Simulation summary

Calculations on MoOCl3 + SiF2 → MoO(SiClF2)Cl2 (insertion, gas phase) with transition-state theory with Eckart tunneling on ωB97M-V//ωB97X-D3(BJ) (remark: this method missed its lab check on rates; in ωB97M-V at 300 °C it's limited by collisions, so only an upper bound; overstated, as the saddle lies below the reactants; may be far slower at low pressure) yield a log₁₀ reaction probability per collision (100 °C, high-pressure limit) of 0.0, a log₁₀ reaction probability per collision (200 °C, high-pressure limit) of 0.0, a log₁₀ reaction probability per collision (300 °C, high-pressure limit) of 0.0 and a log₁₀ reaction probability per collision (400 °C, high-pressure limit) of 0.0.
Calculations on the bimolecular gas-phase exchange MoF6 + In(CH3)3 → Mo(CH3)F5 + In(CH3)2F with transition-state theory with Eckart tunneling on ωB97M-V//ωB97X-D3(BJ) (ωB97X-V for some structures) (remark: not checked against measurements; the pair may be trapped as a complex) yield a log₁₀ reaction probability per collision (100 °C, high-pressure limit) of -10.9, a log₁₀ reaction probability per collision (200 °C, high-pressure limit) of -9.9, a log₁₀ reaction probability per collision (300 °C, high-pressure limit) of -9.2 and a log₁₀ reaction probability per collision (400 °C, high-pressure limit) of -8.7.